Computed values

Crystal	Case	Functional	Remark	Result
reaction Ru(CH2CHCHCH2)(PhEt)* → Ru(PhEt)* + CH2CHCHCH2* on Ru(10-15) precovered with 11.8 H per nm²	1.69 nm² cell, PhEt: ethylbenzene	harmonic transition-state theory on rev-vdW-DF2	this method missed its lab check on clean surfaces' barriers; may be too fast, as any rise to the separated fragments isn't counted	log10 of the reactive sticking probability at 300 °C, assuming no blocking by the layer 0.0
reaction Mo(CH2CHCH2)Cp(CO)2* → Mo(CH2CCH2)Cp(CO)2* + H* on Mo(321) precovered with 10.8 O per nm²	slab area 1.67 × 10⁻¹⁴ cm² per cell	harmonic transition-state theory on rev-vdW-DF2	this method missed its lab check on clean surfaces' barriers; may be too fast, as any rise to the separated fragments isn't counted	log10 of the reactive sticking probability at 300 °C, assuming no blocking by the layer -8.6
reaction Ni(tmeda)Cl2* → NiCl2* + tmeda* on Al/Ni-terminated NiAl(110) precovered with 3.0 CH3CH(CH2)CH3 per nm²	1.64 nm² cell, tmeda: tetramethylethylenediamine	harmonic transition-state theory on rev-vdW-DF2	this method missed its lab check on clean surfaces' barriers; the path may rise further; any barrier to entering the layer is left out; only an estimate, as no saddle converged; may be too fast, as any rise to the separated fragments isn't counted	log10 of the reactive sticking probability at 300 °C, assuming no blocking by the layer -0.2
formation of SiH3SiH2SiH2* and H* from Si3H8* on the Ni/Si-terminated NiSi(111) slab with CH2CHCH2 preadsorbed at a surface density of 1.7 nm⁻²	slab area 1.16 × 10⁻¹⁴ cm² per cell	harmonic transition-state theory on rev-vdW-DF2	this method missed its lab check on clean surfaces' barriers; the saddle has no imaginary mode on a rigid slab; any barrier to entering the layer is left out; the saddle is mainly another motion than the bond's breaking	log10 of the reactive sticking probability at 300 °C, assuming no blocking by the layer -0.3
SiH3Cl(ads) → SiH2Cl(ads) + H(ads) on Si-terminated PtSi(011), axes b < a < c, at an F precoverage of 5.1 nm⁻²	slab area 1.58 × 10⁻¹⁴ cm² per cell	harmonic transition-state theory on optB88-vdW//rev-vdW-DF2	the same calculation in rev-vdW-DF2 missed its lab check on clean surfaces' barriers; any barrier to entering the layer is left out	log10 of the reactive sticking probability at 300 °C, assuming no blocking by the layer -5.6
reaction Sc(Me-amd)Cp2* → Sc(cyclo[CCHCHCHCH])(Me-amd)(Cp)* + H* on Al/Sc-terminated Al3Sc(111) precovered with 10.3 Sc per nm²	2.03 nm² cell, Me-amd: N,N'-dimethylacetamidinate	harmonic transition-state theory on r²SCAN+rVV10//rev-vdW-DF2	the same calculation in rev-vdW-DF2 missed its lab check on clean surfaces' barriers; the barrier may be far too high, as the path may not begin at the reactant's lowest pose; the surface itself rearranges; the program warned about an electronic state; the barrier may be far too high, as the top wasn't joined to the reactant; no saddle, as the path falls straight to the products; may be too fast, as any rise to the separated fragments isn't counted	log10 of the reaction probability per gas-surface collision at 300 °C 0.0
bond-breaking step CH3CH(CH3)OH* → CH3CH(CH3)O* + H* on chlorine-precovered iridium (111), 7.8 Cl nm⁻²	slab area 1.03 × 10⁻¹⁴ cm² per cell	harmonic transition-state theory on optB88-vdW//rev-vdW-DF2	the same calculation in rev-vdW-DF2 missed its lab check on clean surfaces' barriers; the barrier may be too high, as the path starts above the reactants' lowest state; the search may have missed a lower arrangement of the layer; may be too fast, as any rise to the separated fragments isn't counted	log10 of the reactive sticking probability at 300 °C, assuming no blocking by the layer -10.1
decomposition of N2H4* into NH2NH* and H* over Rh(111) with MeCp preadsorbed at 1.9 × 10¹⁴ cm⁻²	slab area 1.57 × 10⁻¹⁴ cm² per cell	harmonic transition-state theory on rev-vdW-DF2	this method missed its lab check on clean surfaces' barriers; any barrier to entering the layer is left out	log10 of the reactive sticking probability at 300 °C, assuming no blocking by the layer -0.1
reaction Co(tmeda)Cl2* → Co(tmeda)Cl* + Cl* on Co/Si-terminated CoSi(100) precovered with 2.6 N(CH3)2 per nm²	1.56 nm² cell, tmeda: tetramethylethylenediamine	harmonic transition-state theory on RPBE//rev-vdW-DF2	any barrier to entering the layer is left out; no saddle was found on the path; may be too fast, as any rise to the separated fragments isn't counted	log10 of the reactive sticking probability at 300 °C, assuming no blocking by the layer -20.3
the reaction SiH3N(CH3)2* → N(CH3)2* + SiH3* on Si-terminated NiSi2(111) precovered with 5.2 CH2CHCH2 per nm²	1.15 nm² cell	harmonic transition-state theory on RPBE//rev-vdW-DF2	the layer has a lower arrangement that the search missed; the barrier may be too high, as the path starts above the reactants' lowest state; the surface itself rearranges; the search may have missed a lower arrangement of the layer; the path may rise further; only an estimate, as no saddle converged; may be too fast, as any rise to the separated fragments isn't counted	log10 of the reactive sticking probability at 300 °C, assuming no blocking by the layer -40.0
surface reaction Al(CH3)2Cl* → Al(CH3)2* + Cl* on aluminum-terminated Al3Ti(110) precovered with 3.6 N(CH3)2/nm²	slab area 1.4 × 10⁻¹⁴ cm² per cell	harmonic transition-state theory on rev-vdW-DF2	this method missed its lab check on clean surfaces' barriers; the layer rearranges into a higher form than its reference, and a lower one may exist; any barrier to entering the layer is left out; may be too fast, as any rise to the separated fragments isn't counted	log10 of the reactive sticking probability at 300 °C, assuming no blocking by the layer -5.4
HCl* → Cl* + H* elementary step on the (10-12) facet of NbSi2 (Si termination, 13.7 O/nm² precoverage)	slab area 1.53 × 10⁻¹⁴ cm² per cell	harmonic transition-state theory on RPBE//rev-vdW-DF2	the layer has a lower arrangement that the search missed; the surface itself rearranges; counts from the reactant's rearranged layer; the top may be too high, as its layer is in a higher form than the reactant's; may include a further rebuilding of the surface; a lower path, on which other bonds change too, may exist; any barrier to entering the layer is left out; no saddle, as the path falls straight to the products	log10 of the reactive sticking probability at 300 °C, assuming no blocking by the layer -4.3